WMoS2Te2 (P21/m), Sc substituting for Mo, 1 in 4 by PET-OMat-S (machine-learned potential) (remark: doubtful: it includes the strain energy of another functional's geometry) → energy of substitution -1.1 eV
Pt3Cu5 (Cmmm), Cd substituting for Cu (site 1 of 3), 1 in 20 by r2SCAN+SOC (remark: doubtful: it includes the strain energy of another functional's geometry) → energy of substitution -0.2 eV
Fe11Si5 (Pm-3m), Pb_Fe center (next to 8 Fe), 1 in 22 by r2SCAN → energy of substitution 4.8 eV
cubic Laves phase Co2Ti, Hf_Co center, 1 in 16 by PET-OMat-S (machine-learned potential) → energy of substitution 1.0 eV
NiAs-type aluminium arsenide, O_As center, 1 in 18 by SOGGA (remark: doubtful: it includes the strain energy of another functional's geometry) → energy of substitution -2.5 eV
InSc4YN6 (Pm), Pb_Sc center (site 2 of 4), 1 in 16 by AM05 (remark: doubtful: it includes the strain energy of another functional's geometry) → energy of substitution 6.6 eV
platinum (I4/mmm), Rh_Pt center, 1 in 32 by r2SCAN → energy of substitution 0.1 eV
Sc3GeN2 (P63/mmc), C_N center, 1 in 12 by r2SCAN → energy of substitution 2.6 eV
rock salt indium monophosphide, Sc_In center, 1 in 16 by HSE06 (remark: doubtful: it includes the strain energy of another functional's geometry) → energy of substitution -2.6 eV
Ga4TeS3 (Cm), Se_S center (site 1 of 3), 1 in 12 by rVV10 → energy of substitution 0.3 eV
TiTaCr4 (F-43m), Hf substituting for Ti, 1 in 4 by HSE06 → energy of substitution 0.3 eV
Bi2Te3-type In2Te3 (R-3m), Y substituting for In, 1 in 14 by rVV10 (remark: doubtful: it relaxed to a cell whose proportions differ from the given one's by over 8%) → energy of substitution -2.4 eV
potassium hexachloromanganate(IV) (Fm-3m), F_Cl center, 1 in 24 by r2SCAN → energy of substitution -1.8 eV
Ga4Pt5Ba2 (Fmmm), Zn_Ga center, 1 in 12 by HSE06 → energy of substitution 0.4 eV
VTa8 (I4/mmm), Sc_Ta center (14-fold site), 1 in 24 by PET-OMAD-S (machine-learned potential) → energy of substitution 0.7 eV
Al2GaPSb2 (P1), Ge_Sb center (site 2 of 4), 1 in 8 by r2SCAN → energy of substitution 0.8 eV
KBa2TlI6 (R3), Cs substituting for Ba (site 1 of 2), 1 in 8 by MACE-MPA-0 (machine-learned potential) → energy of substitution 1.9 eV
Al5Co2Ti (I4/mmm), Ru_Co center, 1 in 8 by r2SCAN+rVV10 → energy of substitution -0.2 eV
Ta2PdS6 (C2/m), C substituting for S (site 3 of 3), 1 in 18 by r2SCAN+D3(BJ) → energy of substitution 4.1 eV
triclinic CaGe2O5, Ag_Ge center (site 3 of 3), 1 in 8 by PBEsol+D3(BJ) (remark: doubtful: it includes the strain energy of another functional's geometry) → energy of substitution 7.4 eV
ZnAu4Sr2Si3 (C222), Ge_Si center (5-fold site), 1 in 9 by SevenNet-l3i5 (machine-learned potential) → energy of substitution 0.0 eV
Ag2Sn (C2/m), As substituting for Sn, 1 in 12 by mBEEF (remark: doubtful: it includes the strain energy of another functional's geometry) → energy of substitution 0.3 eV
cobalt distannide (I4/mcm), Ir_Co center, 1 in 8 by PBEsol → energy of substitution -0.4 eV
wurtzite-derived beryllium silicon nitride, Ge_Si center, 1 in 8 by HSE06 (remark: doubtful: it includes the strain energy of another functional's geometry) → energy of substitution 2.6 eV
infinite-layer CuCaO2, Hf_Ca center, 1 in 8 by r2SCAN+rVV10 (remark: doubtful) → energy of substitution -1.8 eV
AlB4P3As2 (R3m), O substituting for P (site 1 of 3), 1 in 12 by LDA (remark: doubtful: it includes the strain energy of another functional's geometry) → energy of substitution -0.7 eV
CdYb2S4 (I41/amd), Bi_Cd center, 1 in 4 by MACE-MPA-0 (machine-learned potential) → energy of substitution -0.9 eV
GaTi2N (P63/mmc), Ni_Ga center, 1 in 8 by r2SCAN+rVV10 → energy of substitution 1.2 eV
AgTi2 (I4/mmm), Pt_Ti center, 1 in 18 by PET-OMat-S (machine-learned potential) → energy of substitution -0.8 eV
stannite copper cadmium tin selenide (I-42m), Bi_Sn center, 1 in 4 by LDA (remark: doubtful: it includes the strain energy of another functional's geometry) → energy of substitution 1.0 eV
diniobium pentoxide (P-1), Al_Nb center, 1 in 8 by PBEsol (remark: doubtful: it relaxed to a cell whose proportions differ from the given one's by over 8%) → energy of substitution 4.0 eV
InScGe2O7 (C2), Ca_Sc center, 1 in 4 by HSE06 → energy of substitution 4.8 eV